First-principles data

crystal  theory  remark  thermochemical threshold energy at 0 K [eV]
gas-phase EI fragmentation CFBr + e⁻ → [CBr]⁺ + F + 2e⁻  CCSD(T)//ωB97X-D3(BJ)  -  13.57
reaction Mo(CF3)Cl5(g) + e⁻ → MoCl5⁺(g) + CF3(g) + 2e⁻  PBE0-D3(BJ)//ωB97X-D3(BJ)  not checked against measurements  9.41
gas-phase dissociative attachment (e + Ti(SiCl3)Cl3 → SiCl3 + TiCl3⁻)  B2GP-PLYP-D3(BJ)//ωB97X-D3(BJ)  not checked against measurements  0.00
the gas-phase dissociative electron attachment e⁻ + IrI → Ir + I⁻  B2GP-PLYP-D3(BJ)//ωB97X-D3(BJ)  not checked against measurements  -0.30